Simulation summary

In experiments on unstrained SiC (6H, P63mc), the hole mass is 1 m_e. r2SCAN meta-GGA predicts that 6H-SiC (P63mc, no. 186) (strained +5.4% in shear between [11-20] and [1-100]) has a hole effective mass (harmonic mean over directions) of 0.618 m_e, a ΔE vs. the undeformed cell of 19.50 meV per atom and a shear component of the stress tensor of 11.20 GPa.
DFT-LDA predicts that Li2TlAsS4 (I-42m, no. 121) ((100) in-plane biaxial strain of +1.5%) (remark: doubtful) has a hole effective mass (harmonic mean over directions) of 0.632 m_e.
DFT (PBEsol) gives Au3AsSe3 (R3c, no. 161) a hole effective mass (harmonic mean over directions) of 0.484 m_e.
r2SCAN meta-GGA gives LaAlTa2O8 (I-4, no. 82) a hole effective mass (harmonic mean over directions) of 1.591 m_e.
mBJ predicts that Ga2AlSb3 (Cm, no. 8) has a hole effective mass (harmonic mean over directions) of 0.141 m_e.
optB88-vdW predicts that RbAlSe2O8 (P-3m1) (at 8 GPa) (remark: doubtful) has a hole effective mass (harmonic mean over directions) of 2.731 m_e.
r2SCAN meta-GGA predicts that KNaSe (P4/nmm) (remark: doubtful) has a hole effective mass (harmonic mean over directions) of 1.428 m_e.
HSE06 hybrid DFT predicts that PbSiCl6 (Fm-3m, no. 225) (remark: doubtful) has a hole effective mass (harmonic mean over directions) of 1.633 m_e.
DFT (PBEsol) predicts that MgHg7O8 (Cm, no. 8) (remark: doubtful) has a hole effective mass (harmonic mean over directions) of 1.774 m_e.
HISS gives C10H10I4N2Pt (C2/m, no. 12) (remark: doubtful) a hole effective mass (harmonic mean over directions) of 1.228 m_e.
r²SCAN+D3(BJ) gives Al6Se5S (P3m1, no. 156) a hole effective mass (harmonic mean over directions) of 0.530 m_e.
r²SCAN+rVV10 gives GeClI (Pnma, no. 62) (remark: doubtful) a hole effective mass (harmonic mean over directions) of 0.867 m_e.
r2SCAN meta-GGA predicts that Cs4Pb4I3Cl9 (Pm, no. 6) ((100) in-plane biaxial strain of +2%) has a hole effective mass (harmonic mean over directions) of 1.886 m_e, a ΔE vs. the undeformed cell of 1.585 meV per atom and a ⟨σ∥⟩ (tension positive) of 0.392 GPa.
r²SCAN+D3(BJ) gives C9H5N (P-1, no. 2) (at 2 GPa) a hole effective mass (harmonic mean over directions) of 2.827 m_e.
vdW-DF2 predicts that Mg2Zn3S2Se3 (Imm2, no. 44) ((010) in-plane biaxial strain of +1%) has a hole effective mass (harmonic mean over directions) of 0.444 m_e.
DFT (PBEsol) gives GeTiO3 (P4mm, no. 99) (at 4 GPa) a hole effective mass (harmonic mean over directions) of 0.549 m_e.